Simulation summary

* VMn2Al5 (space group I4/mmm): BEEF-vdW net magnetization 0.51 μB/atom
* (110) CoMn2Sn surface (space group F-43m), 6.3 Å thick film: DFT-LDA net magnetization 1.76 μB/atom
* Na3CrO4 (space group I-42m): GGA-PBEsol net magnetization 0.12 μB/atom
* CoCu6 (space group R-3): HSE06 hybrid DFT net magnetization 0.29 μB/atom
* CoIr (space group Pnma): HSE06 hybrid DFT net magnetization 1.56 μB/atom
* MgO4Zn3, thin film exposing the (100) face, approx. thickness 11 Å, Cu instead of the outermost Zn: HSE06 hybrid DFT net magnetization 0.15 μB/atom
* (11-20) NiO3Pt surface (space group R-3), 10.3 Å thick film: r2SCAN meta-GGA (remark: not the ground state; doubtful: the run may have ended in a false, metastable or unconverged electronic or spin state) net magnetization 0.40 μB/atom
* Br4MnPb (space group P2/m), freestanding sheet, 1L nanosheet: r2SCAN+D3(BJ)+SOC net magnetization 0.83 μB/atom
* (110) L21 CeCu2In surface, 9.4 Å thick film: GGA-PBEsol net magnetization 0.10 μB/atom
* (100) Fe3Ir surface (space group Pmmn), 6.0 Å thick film: r2SCAN meta-GGA net magnetization 2.49 μB/atom
* Al4Co2Ru3Ta (space group Amm2): GGA-PBEsol net magnetization 0.01 μB/atom
* (0001) cobalt metal surface (space group P6/mmm), 3.2 Å thick film: GGA-PBEsol net magnetization 1.74 μB/atom
* (101) AlFe2 surface (space group I4/mmm), 13.6 Å thick film: HSE06 hybrid DFT net magnetization 1.83 μB/atom
* (001) CoCu5Ti6 surface (space group C2/m), 12.6 Å thick film: DFT-LDA net magnetization 0.01 μB/atom
* (100) Ge2MnNiY surface (space group I-4m2), 6.0 Å thick film: GGA-PBEsol net magnetization 0.63 μB/atom
* AlCu3Ti2 (space group Cmmm): GGA-PBEsol net magnetization 0.22 μB/atom
* (11-20) CN3Nb2V2 surface (space group P3m1), 5.8 Å thick film: r2SCAN meta-GGA net magnetization 0.38 μB/atom
* AuCu5, (10-10) film, about 12 Å thick ({11-20} on the underlying hexagonal axes), with Ni for the outermost Cu: GGA-PBEsol net magnetization 0.05 μB/atom
* (0001) MnNi3 surface (space group R-3m), 4.0 Å thick film: HSE06 hybrid DFT net magnetization 1.69 μB/atom
* TiNb2Mn3 (space group P4/mmm): GAM (remark: doubtful) net magnetization 0.12 μB/atom
* tricobalt boride (space group I-42m): HSE06 hybrid DFT net magnetization 1.24 μB/atom [lab value: Co3B (Fe3C type, Pnma): saturation moment per atom = 0.84 μB (bulk magnetic measurements)]
* (110) CrTe4Ti2 surface (space group C2/m), 10.8 Å thick film: GGA-PBEsol net magnetization 0.51 μB/atom
* CrBO4 (space group I-4), (100) surface, 4.6 Å film: PBEsol+U net magnetization 0.17 μB/atom
* (100) C2UV surface (space group Pnma), 5.5 Å thick film: PBEsol+SOC net magnetization 0.24 μB/atom